At the MACE-MPA-0 (machine-learned potential) level, the (110) face of RuRhAl$_2$ (Fm-3m, cubic) (4.2 Å thick film) shows a γ$_{surf}$ of 2.24 J/m^2. At the DFT (PBEsol) level, TaCo$_6$Ga (P4/mmm, tetragonal) (remark: doubtful) shows a magnetic moment per atom of 0.66 μB per atom. According to DFT (PBEsol), V$_{\mathrm{Cu}}^{0}$ in a sheet of CuSO$_4$ (24 atoms per supercell) has an ionization energy of 7.66 eV. According to HSE06 hybrid DFT, P$_{\mathrm{S}}$ (next to 1 Cu and 3 Ti) in Cu$_2$CoTi$_3$S$_8$ (R-3m, rhombohedral) (1 out of 16) has a net magnetic moment of the simulation cell (spin only) of 0.902 μB and a max. atomic spin moment m$_s$ of 0.274 μB. At the r2SCAN meta-GGA level, the (100) face of TaPt (Pmma, orthorhombic) (16.1 Å thick film) shows a density of states within about 0.2 eV of the Fermi energy of 0.627 states/eV per atom. At the DFT-LDA level, ScNi3PtAu (R3m) (remark: doubtful: it includes the strain energy of another functional's geometry) shows a ΔE$_f$ of -0.50 eV/atom. According to DFT-LDA, Al$_{\mathrm{Si}}$ in Zn$_2$GeSiAs$_4$ (I-42m, tetragonal) (1 out of 4) has a calculated E$_{LUMO}$ − E$_{HOMO}$ of 0.000 eV. At the vdW-DF2 level, La$_{\mathrm{Hf}}$ (site 1 of 2) in HfSnS$_4$ (P3m1, trigonal) (1 out of 6) (remark: doubtful) shows a calculated largest gap near E$_F$ of 0.611 eV. According to PET-OMat-S (machine-learned potential), V$_{\mathrm{Al}}^{0}$ (site 2 of 2) in TiRu$_5$Al$_4$ (P4/mmm, tetragonal) (pure-element reservoirs, 40-atom supercell) has a formation energy of 4.19 eV. At the HSE06 hybrid DFT level, Sb$_{\mathrm{Bi}}$ in LaNiBi (P6$_3$/mmc, hexagonal) (1 out of 12) shows a density of states within about 0.4 eV of the Fermi energy of 0.333 states/eV per atom. According to optPBE-vdW, Si$_{\mathrm{Co}}^{0}$ (next to 8 Si) in MoCo$_3$Si$_5$ (I-4m2, tetragonal) (36 atoms per supercell) has a density of states within about 0.4 eV of the Fermi energy of 0.356 states/eV per atom. At the BLYP level, a neutral Ta vacancy in ZrTa2Al4 (I4/mmm) (28-atom cell) shows a density of states within about 0.4 eV of the Fermi energy of 0.534 states/eV per atom.